Calculated properties

crystal  space group  case  functional  volume per atom [A^3/atom]
PbMoCSn  P3m1  -  DFT-PBE  21.4
CrCo₃Ag₃O₈  R3̄m  -  PBE+U  11.3
LiSrAlF6  P-31c  -  DFT-PBE  13.2
Ba2TiVS6  P-3m1  -  DFT-PBEsol  21.4
BaSrZr2O6  Imm2  -  SevenNet-l3i5 (machine-learned potential)  14.9
Zr₃S  P6₃22  -  DFT (LDA)  20.7
InCuPt  F4̄3m  -  MACE-MPA-0 (machine-learned potential)  18.2
lanthanum lutetium oxide (LaLuO₃)  P3m1  uniaxial [112̄0] strain of -0.75%  DFT-PBE  14.9